Simulation summary

trigonal Ga2Al4P5As (P3m1) by PET-OMAD-S (machine-learned potential) (remark: without LO-TO splitting) → highest Γ-point phonon frequency 458 cm^-1
rock-salt thallous chloride, biaxially strained by +1% in the (110) plane by PBEsol (remark: without LO-TO splitting) → highest Γ-point phonon frequency 78 cm^-1 [experiment: unstrained TlCl (CsCl type, Pm-3m): zone-centre TO phonon = 63.02 cm⁻¹]
orthorhombic Ni2In (Pnma) by PET-OMat-S (machine-learned potential) (remark: without LO-TO splitting) → highest Γ-point phonon frequency 234 cm^-1
tetragonal CSe2 (carbon diselenide) (P42/mnm), under 4 GPa by HSE06+D3 (remark: without LO-TO splitting) → highest Γ-point phonon frequency 1313 cm^-1